Simulation summary

Formula; Symmetry; System; Method; Remark; Result
rhombohedral TlPbF3 (thallium lead fluoride); R3m, No. 160; (10-11) face; r2SCAN+rVV10; may be polar; surface energy γ 0.42 J/m^2
Mn3SbN; P-4m2; j: 1.2, double counting: fixed, bands: r2scan, kelvin: 600; r2SCAN+DMFT at 600 K with J = 1.2 eV and a fixed double counting; -; "relative change in resistivity for a tenfold reduction in the assumed scattering rate 12 %; paramagnetic DMFT electronic thermal conductivity at 600 K 1.4 W m⁻¹ K⁻¹"
MgRhGe; P4/nmm; -; r²SCAN; -; intrinsic resistivity at 300 K 25.4 micro-ohm cm
orthorhombic ZnSi2O5; Cccm, No. 66; -; r²SCAN; -; cell volume per atom 14.5 Å³/atom
orthorhombic HfTi3N5 (hafnium titanium nitride); Cmcm, No. 63; double counting: following, bands: r2scan, kelvin: 600, wavelength: 5000; r2SCAN+DMFT at 600 K with no U on the anions, paramagnetic, from the conductivity under 0.5 eV; -; plasma energy from the DMFT conductivity integrated up to 0.5 eV 2.90 eV
orthorhombic Cr4TiMoN6 (chromium titanium molybdenum nitride); Pmmn, No. 59; -; r²SCAN; -; magnetization M 0.00 μB per atom
titanite-type CaSi2O5; C2/c; -; r²SCAN; -; "ρ 3.64 g/cm³; E_hull (compound itself excluded from the hull) 61 meV per atom; atomisation energy per atom 6.32 eV/atom"
hexagonal WB2C2; P-6m2, No. 187; -; r²SCAN; -; "rigidity modulus 266 GPa; elastic modulus (E) 629 GPa"